According to DFT-r2SCAN, La2Mg4PdCu (space group Amm2) has a Cu quadrupolar coupling magnitude of 31.2 MHz and a Cu NQR frequency ν$_{NQR}$ (highest line) of 15.7 MHz.